Task: estimate the DFT (PBE) result for Mo$_2$NiSi$_4$Ti (space group Pm).
Answer: density of electronic states g(E) within roughly 0.2 eV on either side of the Fermi level 0.500 states/eV per atom

Task: estimate the DFT (PBEsol) result for InBi (space group P4/nmm) (+1.2% uniaxial strain along [001]).
Answer: density of electronic states g(E) within roughly 0.2 eV on either side of the Fermi level 0.265 states/eV per atom, avg. Fermi velocity v$_F$ 6.737 10⁵ m/s, strain energy E$_s$ 0.087 meV per atom and uniaxial stress (+ tensile, − compressive) 0.233 GPa

Task: estimate the DFT-LDA result for MnTi$_3$ (space group Pm$\bar{3}$m).
Answer: density of electronic states g(E) within roughly 0.2 eV on either side of the Fermi level 1.764 states/eV per atom, avg. Fermi velocity v$_F$ 2.832 10⁵ m/s, electron spin polarization in an energy window around E$_F$ -1.82 % and largest single-site spin moment (m$_{max}$) 1.536 μB

Task: estimate the WC result for IrNiRu$_2$ (space group P3m1).
Answer: density of electronic states g(E) within roughly 0.2 eV on either side of the Fermi level 1.001 states/eV per atom

Q: What does DFT (PBE) give for CuO (space group P42/mmc) (at 2 GPa)?
A: The density of electronic states g(E) within roughly 0.2 eV on either side of the Fermi level is 0.554 states/eV per atom and the avg. Fermi velocity v$_F$ is 2.987 10⁵ m/s.

Q: What does PBE+D3(BJ) give for Sc$_2$SeTe$_2$ (space group R$\bar{3}$m)?
A: The density of electronic states g(E) within roughly 0.2 eV on either side of the Fermi level is 0.113 states/eV per atom.

Q: What does r2SCAN meta-GGA give for ReSTe$_3$V (space group P3m1) (at the lattice parameters of WReSTe$_3$)?
A: The density of electronic states g(E) within roughly 0.2 eV on either side of the Fermi level is 0.637 states/eV per atom, the electron spin polarization in an energy window around E$_F$ is -15.22 % and the largest single-site spin moment (m$_{max}$) is 0.721 μB.

Task: estimate the DFT-LDA result for Al$_2$CoIr (space group Fm$\bar{3}$m).
Answer: density of electronic states g(E) within roughly 0.2 eV on either side of the Fermi level 0.426 states/eV per atom and avg. Fermi velocity v$_F$ 3.518 10⁵ m/s

Task: estimate the DFT (PBE) result for NaNiSe$_2$ (space group C2/c) (+1% equibiaxial strain in (001)).
Answer: density of electronic states g(E) within roughly 0.2 eV on either side of the Fermi level 0.801 states/eV per atom, strain energy E$_s$ 0.768 meV per atom and average in-plane stress (tensile positive) 0.503 GPa

Task: estimate the DFT (PBE) result for Ba$_2$O$_6$PbSn (space group P4/mmm) (+3% (001) biaxial strain, out-of-plane dimension fixed) (remark: doubtful).
Answer: density of electronic states g(E) within roughly 0.2 eV on either side of the Fermi level 0.147 states/eV per atom

Q: What does WC give for CrMoN$_2$ (space group P4/mmm)?
A: The density of electronic states g(E) within roughly 0.2 eV on either side of the Fermi level is 0.743 states/eV per atom, the avg. Fermi velocity v$_F$ is 3.659 10⁵ m/s, the electron spin polarization in an energy window around E$_F$ is 10.41 % and the largest single-site spin moment (m$_{max}$) is 2.184 μB.

Q: What does PBEsol+D3(BJ) give for BaTl2 (space group P63/mmc) (remark: doubtful)?
A: The density of electronic states g(E) within roughly 0.2 eV on either side of the Fermi level is 0.179 states/eV per atom.

Task: estimate the DFT (PBEsol) result for O$_6$RuSr$_2$Zr (space group C2/m) (+1.5% strain applied along the [100] axis).
Answer: density of electronic states g(E) within roughly 0.2 eV on either side of the Fermi level 0.260 states/eV per atom, electron spin polarization in an energy window around E$_F$ -94.90 %, largest single-site spin moment (m$_{max}$) 1.065 μB, strain energy E$_s$ 1.685 meV per atom and uniaxial stress (+ tensile, − compressive) 2.884 GPa

Task: estimate the rev-vdW-DF2 result for Se$_3$TaTeW (space group P3m1) (+2.4% equibiaxial strain in (0001)).
Answer: density of electronic states g(E) within roughly 0.2 eV on either side of the Fermi level 0.474 states/eV per atom, strain energy E$_s$ 14.44 meV per atom and average in-plane stress (tensile positive) 4.214 GPa

Task: estimate the TPSS result for CuAl2-type NiTa$_2$ (space group I4/mcm).
Answer: density of electronic states g(E) within roughly 0.2 eV on either side of the Fermi level 0.983 states/eV per atom

Q: What does DFT (PBEsol) give for A15 Mo3Pt (space group Pm-3n) (-0.8% uniaxial strain along [111])?
A: The density of electronic states g(E) within roughly 0.2 eV on either side of the Fermi level is 1.006 states/eV per atom, the strain energy E$_s$ is 0.429 meV per atom and the uniaxial stress (+ tensile, − compressive) is -1.187 GPa.

Q: What does r2SCAN+rVV10 give for Hf$_3$N$_4$Nb (space group P4/mmm)?
A: The density of electronic states g(E) within roughly 0.2 eV on either side of the Fermi level is 0.331 states/eV per atom.

Q: What does DFT (PBE) give for Sc2TaNbSe6 (space group R3) (+2% biaxial strain in the (0001) plane)?
A: The density of electronic states g(E) within roughly 0.2 eV on either side of the Fermi level is 0.558 states/eV per atom, the strain energy E$_s$ is 5.454 meV per atom and the average in-plane stress (tensile positive) is 1.883 GPa.

Q: What does rSCAN give for CHfNW (space group P3m1)?
A: The density of electronic states g(E) within roughly 0.2 eV on either side of the Fermi level is 0.359 states/eV per atom and the avg. Fermi velocity v$_F$ is 3.682 10⁵ m/s.

Q: What does rVV10 give for MoNbS$_4$ (space group P$\bar{6}$m2)?
A: The density of electronic states g(E) within roughly 0.2 eV on either side of the Fermi level is 0.462 states/eV per atom.

Q: What does DFT-LDA give for AgAl (space group P$\bar{6}$m2) (uniaxial strain ∥ [0001]: +2.4%, transverse dimensions constant)?
A: The density of electronic states g(E) within roughly 0.2 eV on either side of the Fermi level is 0.281 states/eV per atom and the avg. Fermi velocity v$_F$ is 9.667 10⁵ m/s.

Task: estimate the r2SCAN+rVV10 result for Ba2SbNbO6 (space group Pmm2).
Answer: density of electronic states g(E) within roughly 0.2 eV on either side of the Fermi level 0.128 states/eV per atom

Task: estimate the vdW-DF-cx result for ordered Ca$_{0.5}$Sr$_{0.5}$RuO$_3$ (space group Fm$\bar{3}$m).
Answer: density of electronic states g(E) within roughly 0.2 eV on either side of the Fermi level 0.529 states/eV per atom, electron spin polarization in an energy window around E$_F$ 8.49 % and largest single-site spin moment (m$_{max}$) 1.058 μB

Experimentally, Pd (Fm-3m) has a shear modulus of 44 GPa (fcc), a Young's modulus of 117 GPa (cold worked), a C11 of 234 GPa and a C12 of 176.1 GPa (0 K, adiabatic).
Q: What does PW91 give for Pd?
A: The density of electronic states g(E) within roughly 0.2 eV on either side of the Fermi level is 2.230 states/eV per atom, the avg. Fermi velocity v$_F$ is 2.776 10⁵ m/s, the Hill shear modulus is 41.73 GPa, the aggregate Young's modulus Y (VRH) is 115.7 GPa, the elastic stiffness c11 is 199.7 GPa and the elastic stiffness c12 is 154.1 GPa.

Q: What does LAK give for Li$_2$PbSi (space group P6$_3$/mmc) (pressure: 2 GPa) (remark: doubtful)?
A: The density of electronic states g(E) within roughly 0.2 eV on either side of the Fermi level is 0.347 states/eV per atom.

Q: What does LAK give for GdRu$_2$ (space group Fd$\bar{3}$m) (remark: doubtful)?
A: The density of electronic states g(E) within roughly 0.2 eV on either side of the Fermi level is 0.772 states/eV per atom, the electron spin polarization in an energy window around E$_F$ is 44.56 % and the largest single-site spin moment (m$_{max}$) is 6.940 μB.

Q: What does PBE+D3(BJ) give for NbMoS3Se (space group P3m1)?
A: The density of electronic states g(E) within roughly 0.2 eV on either side of the Fermi level is 0.455 states/eV per atom.

Task: estimate the DFT (PBE) result for ordered W$_{0.5}$Mo$_{0.5}$Co$_3$ (space group P$\bar{6}$m2) (pressure: 2.5 GPa).
Answer: density of electronic states g(E) within roughly 0.2 eV on either side of the Fermi level 0.899 states/eV per atom, electron spin polarization in an energy window around E$_F$ 1.43 % and largest single-site spin moment (m$_{max}$) 0.198 μB

Task: estimate the DFT (PBEsol) result for ordered Na$_{0.5}$Li$_{0.5}$TaS$_3$ (space group Cmmm).
Answer: density of electronic states g(E) within roughly 0.2 eV on either side of the Fermi level 0.190 states/eV per atom

Q: What does r2SCAN+SOC give for In (space group Pm$\bar{3}$m)?
A: The density of electronic states g(E) within roughly 0.2 eV on either side of the Fermi level is 0.533 states/eV per atom and the avg. Fermi velocity v$_F$ is 13.62 10⁵ m/s.

Task: estimate the DFT (PBE) result for TiVSiGe (space group Pmm2).
Answer: density of electronic states g(E) within roughly 0.2 eV on either side of the Fermi level 0.661 states/eV per atom

Q: What does DFT (PBE) give for CdPbS$_3$Sn (space group I4mm)?
A: The density of electronic states g(E) within roughly 0.2 eV on either side of the Fermi level is 0.042 states/eV per atom.